First-principles data

B3 ZnO, +2% biaxial strain in the (001) plane
functional: WC
electron band mass: 0.11 m₀
experimental value: unstrained ZnO (wurtzite, P63mc): electron mass = 0.28 m_e (isotropic)

B₃Sb₂As (No. 44)
functional: GGA-PBEsol
electron band mass: 0.30 m₀

cristobalite-like GeSe₂ (No. 122)
functional: GGA-PBE
electron band mass: 0.77 m₀

InAl₂P₃ (No. 119), on the lattice of InAl2As3
functional: GGA-PBEsol
electron band mass: 0.11 m₀

antifluorite Li₂S
functional: r2SCAN+D3(BJ)
electron band mass: 0.39 m₀

CdTe, +1.2% biaxial strain in the (001) plane
functional: r²SCAN
electron band mass: 0.09 m₀
experimental value: unstrained CdTe (zincblende, F-43m): electron mass = 0.11 m_e (300 K)

InAl2SbAs2 (I-4m2)
functional: r²SCAN
electron band mass: 0.11 m₀

ordered Mg₀.₅Hg₀.₅S (No. 115), -2% uniaxial strain along [001]
functional: revPBE
electron band mass: 0.17 m₀

CdAs₂ (No. 98)
functional: r2SCAN+D4
electron band mass: 0.22 m₀
experimental value: electron mass = 0.2 m_e

InB₂N₂P (No. 156)
functional: r2SCAN+SOC
electron band mass: 0.23 m₀

BeZnS2 (P-4m2), -2.4% uniaxial strain along [100]
functional: LDA
electron band mass: 0.39 m₀

InB₃N₄ (No. 215), +0.75% biaxial strain in the (001) plane
functional: GFN1-xTB (tight binding)
remark: doubtful
electron band mass: 0.65 m₀

2H-SnS₂
functional: r2SCAN+rVV10
electron band mass: 0.42 m₀

zinc-blende ZnSe (F-43m), -0.75% biaxial strain in the (001) plane
functional: GGA-PBEsol
electron band mass: 0.09 m₀
experimental value: unstrained ZnSe (cubic, F-43m): electron mass = 0.17 m_e

AlAs, at 2 GPa
functional: r²SCAN
electron band mass: 0.31 m₀
experimental value: AlAs (F-43m) at ambient pressure: electron mass = 0.71 m_e (low temperature)

ordered Cs₀.₇₅K₀.₂₅F (No. 221)
functional: GGA-PBEsol
electron band mass: 0.44 m₀

2H-AgGaO2 (P63/mmc)
functional: WC
electron band mass: 0.31 m₀

rock-salt NaI, at 1.5 GPa
functional: LDA
electron band mass: 0.24 m₀

hexagonal Li3P (P63/mmc), +0.5% biaxial strain in the (11-20) plane
functional: r²SCAN
electron band mass: 0.31 m₀

AlPSe4 (I-4)
functional: SCAN
electron band mass: 0.64 m₀

ordered Rb₀.₇₅K₀.₂₅Cl (No. 221)
functional: GGA-PBE
electron band mass: 0.44 m₀

ordered CuI₀.₅Cl₀.₅ (No. 115)
functional: GGA-PBEsol
electron band mass: 0.18 m₀

ordered AlAs₀.₅Sb₀.₅ (No. 115), at 3 GPa
functional: WC
electron band mass: 0.16 m₀

half-Heusler TiNiSi
functional: TASK
electron band mass: 0.90 m₀